DFT results

According to DFT-HSE06, a Hf atom (bonded to 6 O at 1.95 to 2.29 Å; 2.4 Å from the defect's centre; 3.5 Å into the amorphous HfO2 from the interface) at an O vacancy (charge +2; 5.1 Å into the amorphous HfO2 from the interface) in a stack of amorphous HfO2 on amorphous Al2O3 (remark: one small model of the interface; includes a wider rearrangement of the stack) has an intrinsic-atomic-orbital (IAO) charge of Hf (ground state) of 1.57 e.
According to DFT-HSE06, a Hf atom (bonded to 6 O at 1.94 to 2.54 Å and 1 H at 2.10 Å; bonded to the added H; 1.3 Å into the orthorhombic Hf0.5Zr0.5O2 from the interface) at an O vacancy with added H (charge -1; 0.3 Å into the amorphous SiO2 from the interface) in a stack of layer of (100)-oriented o-Hf0.5Zr0.5O2 with an amorphous SiO2 underlayer (remark: one small model of the interface; the alloy is an ordered stand-in; atoms move off their sites) has an intrinsic-atomic-orbital (IAO) charge of Hf (ground state) of 1.38 e.